Computed values

clean β-Si₃N₄(0001) surface, surface N atom (bonded to 2 Si, and to C of the adsorbate; 0.3 Å below the adsorbate-free surface's top heavy atom; one of 2 alike) beside intact adsorbed aniline, adsorbed at an areal density of 0.67/nm² by r2SCAN on r2SCAN+rVV10 geometries (remark: the surface is metastable, as it has a lower form) -> Bader charge of N (ground state) -1.91 e, Bader charge of N (with the core hole, counting its charge) -1.52 e, range of the initial-state N 1s shifts over the like atoms (highest less lowest) 0.31 eV
amorphous SiO2 with 4.1 Si-CH3 per nm², N atom (in a molecule with no bond to the surface; bonded to 2 H and C; donating an H bond to O) of intact adsorbed (3-aminopropyl)triethoxysilane, coverage 0.69 per nm² by r2SCAN on r2SCAN+rVV10 geometries (remark: one small patch, and a learned potential made the glass) -> Bader charge of N (ground state) -1.17 e, Bader charge of N (with the core hole, counting its charge) -1.17 e, adsorbate's gain of Bader electrons with the core hole (which overstates the charge transfer) 0.08
wurtzite GaN (space group P63mc), Ge on Ga's site, charge +1, atom: N with 1 Ge at 1.88 Å and 3 Ga at 1.99 to 2.00 Å, 1.9 Å from the defect by r²SCAN -> Bader charge of N (ground state) -1.61 e, change in the Bader charge of N (from the perfect crystal) 0.00 e
monoclinic ZrO2(010) between TiN(001) electrodes with 5.5 more O per nm², added N atom (bonded to 1 N at 1.37 Å, 2 Ti at 1.97 to 1.98 Å and 1 Zr at 2.31 Å; 0.7 Å outside the electrode's outer plane) at interstitial N (0.7 Å outside the electrode's outer plane) in a stack by r²SCAN (remark: one small model of the interface; includes a wider rearrangement of the stack) -> Bader charge of N (ground state) -0.97 e
sinoite (Si₂N₂O), Ti atom occupying a Si lattice site, charge 0, atom: N with 2 Si at 1.71 Å and 1 Ti at 1.87 Å, 1.9 Å from the defect by r²SCAN -> Bader charge of N (ground state) -2.04 e, change in the Bader charge of N (from the perfect crystal) 0.27 e
wurtzite AlN, N-H pair (Nᵢ–Hᵢ), charge state -2 by r²SCAN -> Bader charge of N (one atom 4.0 Å from the defect's centre) -2.39 e
surface-hydroxylated m-HfO₂(1̄11) (2.3 OH_t and 2.3 OH_br per nm²), N atom (in C8H21HfN2O; bonded to 2 C and Hf) of the adsorbed product of the step O-Hf(NEt2)3* + H2O → O-Hf(NEt2)2(OH)* + HNEt2 (earlier: Hf(NEt2)4 binds at O-H and loses NEt2 as HNEt2), adsorbed at an areal density of 0.76/nm² by r2SCAN on r2SCAN+rVV10 geometries (remark: the product may have lower forms) -> Bader charge of N (ground state) -1.31 e, Bader charge of N (with the core hole, counting its charge) -1.21 e, adsorbate's gain of Bader electrons with the core hole (which overstates the charge transfer) 0.20
bare monoclinic-phase ZrO₂ (1̄11) substrate, N atom (bonded to 2 C and Si, and to Zr of the surface; one of 2 alike) of intact adsorbed SiMe2(NMe2)2, adsorbed at an areal density of 0.75/nm² by r2SCAN on r2SCAN+rVV10 geometries -> Bader charge of N (ground state) -1.49 e, Bader charge of N (with the core hole, counting its charge) -1.31 e, adsorbate's gain of Bader electrons with the core hole (which overstates the charge transfer) 0.15
Si(100)-(2×1), with one H on each dimer atom, N atom (in C6H19AlN3; bonded to 2 C and Al; one of 2 alike) of reacted Al(NMe2)3 (turned into C6H19AlN3 (with H from the slab, on Si)), coverage 0.85 per nm² by r2SCAN on r2SCAN+rVV10 geometries (remark: other products may be lower) -> Bader charge of N (ground state) -1.49 e, Bader charge of N (with the core hole, counting its charge) -1.29 e, adsorbate's gain of Bader electrons with the core hole (which overstates the charge transfer) 0.16
clean Ru(0001), N atom (bonded to 2 C, and to Ru of the surface) of intact adsorbed imidazole, adsorbed at an areal density of 0.99/nm² by r2SCAN on r2SCAN+rVV10 geometries -> Bader charge of N (ground state) -1.13 e, Bader charge of N (with the core hole, counting its charge) -1.15 e, adsorbate's gain of Bader electrons with the core hole (which overstates the charge transfer) 0.84
clean Ir(111), N atom (in H3N2; bonded to 2 H and N, and to Ir of the surface) of the adsorbed product of the step N2H4 → NHNH2* + H* (N2H4 dissociates at a bond to H), adsorbed at an areal density of 0.98/nm² by r2SCAN on r2SCAN+rVV10 geometries (remark: the product may have lower forms) -> Bader charge of N (ground state) -0.80 e, Bader charge of N (with the core hole, counting its charge) -1.00 e, adsorbate's gain of Bader electrons with the core hole (which overstates the charge transfer) 0.64
clean Mo(110), N atom (in C6H18HfN3; bonded to 2 C and Hf) of the adsorbed product of the step Hf(NMe2)4 → Hf(NMe2)3* + NMe2*, adsorbed at an areal density of 0.89/nm² by r2SCAN on r2SCAN+rVV10 geometries (remark: the product may have lower forms) -> Bader charge of N (ground state) -1.30 e